Simulation summary

Compound; Symmetry; Case; Functional; ΔE_f [eV per atom]; experiment
LaNi2Pt3; P6/mmm; -; PBE; -0.67; -
rhombohedral CsTiTe2; #166; no spin; r2SCAN; -0.96; -
BeHF; C2/m; -; r2SCAN+rVV10; -1.73; -
ZrMn5Zn3Sn; Cm; -; r2SCAN+rVV10; -0.10; -
tetragonal GdZrSb; #139; -; r2SCAN; -0.93; -
hexagonal potassium bismuthide; #194; -; HSE06; -0.44; formation enthalpy -226.5 kJ/mol
tetragonal ordered Rb0.5K0.5PdF3; #123; -; r2SCAN; -2.13; -
hexagonal CsMgF3 (cesium magnesium fluoride); #194; -; r2SCAN; -3.48; -
monoclinic BAsTe3; #7; -; r2SCAN+rVV10; 0.24; -
triclinic CsHgSF; #2; -; HSE06; -1.43; -
orthorhombic BeAlBS4; #62; -; r2SCANh; -0.93; -
hexagonal KMo3Te3; #176; -; r2SCAN; -0.59; -
Pd3Br2Cl4; C2/m; -; r2SCAN; -0.56; -
La3Bi2Sb; P-3m1; -; r2SCAN; -1.39; -
cubic ordered CsIn0.5Al0.5H3; #225; -; r2SCAN; -0.16; -
orthorhombic CeMoO3; #62; -; r2SCAN+U; -2.94; -
tetragonal RbCoF4; #127; -; HSE06; -2.54; -
cubic Lu2SnTe4; #227; -; r2SCAN+rVV10; -1.08; -
hexagonal YPt2Al; #194; -; r2SCAN; -1.23; -
rhombohedral Gd3Ir7B2; #166; -; r2SCAN; -0.77; -
monoclinic LiSb3O8; #3; -; HSE06; -1.48; -
NaLaO2; I41/amd; -; HSE06; -2.74; -
ScBe2C2; P-3m1; -; PBE; -0.26; -
Au2CdBi; P-6m2; -; r2SCAN; -0.11; -